{"formula": "AlBP2", "sg": "R3m, No. 160", "xc": "PBEsol on HSE06 bands + spin-orbit coupling", "remark": "doubtful", "electron mobility at 300 K (along c) [cm²/(V s)]": 593.9, "electron mobility at 300 K (along the stress) [cm²/(V s)]": 593.9, "hole mobility at 300 K (mean over directions) [cm²/(V s)]": 272.1, "hole mobility at 300 K (in the basal plane) [cm²/(V s)]": 365.1, "hole mobility at 300 K (along c) [cm²/(V s)]": 86.10, "hole mobility at 300 K (along the stress) [cm²/(V s)]": 86.10}
{"formula": "B2 CsBr", "xc": "HSE06@PBE", "theoretical band gap [eV]": 5.77, "experiment": "band gap = 7.3 eV"}